First-principles data

With LAK with a full core hole on r2SCAN geometries, we obtain for an O atom (neighbours Zn at 1.90 Å (which has 3 O), Ga at 1.93 Å (5 O), In at 2.16 Å (4 O); 2.15 Å from the defect) at an O vacancy (charge +2; the missing O was bonded to 1 In and 3 Zn; nearest metals In at 1.6 Å, Zn at 2.5 Å, Zn at 2.5 Å, Zn at 2.7 Å and Ga at 3.0 Å) in amorphous In-Ga-Zn-O (In:Ga:Zn = 1:1:4) (1 eV broadening applied, energy calibrant: measured ZnO peak) (remark: not checked against measurements; a learned potential made the glass) an O K-edge XANES peak height (absolute cross section, peak 1 of 5) of 0.93 Mb, an O K-edge XAS peak cross-section (peak 2 of 5) of 0.63 Mb, an oxygen K-edge X-ray absorption cross section at peak 3 of 5 of 0.68 Mb, a cross section at the 4th of 5 maxima in the O K-edge XANES of 0.52 Mb and a cross section at the 5th of 5 maxima in the O K-edge XANES of 0.55 Mb.
With HSE06 hybrid DFT, we obtain for an interstitial Ta atom in c-Si (charge +1, spin 1, about C3v symmetry, nucleus: Ta with 10 Si at 2.44 to 2.81 Å, part of the defect and with the most spin) (remark: the ground state is unsure; sensitive to the k-mesh) a Voronoi spin population of the atom of 0.745 electrons, an integrated s spin density inside the atomic PAW sphere of 0.110 electrons, an integrated p spin density inside the atomic PAW sphere of 0.001 electrons, an integrated d spin density inside the atomic PAW sphere of 0.611 electrons and a f-projected spin magnetization within the atom's PAW sphere of -0.001 electrons.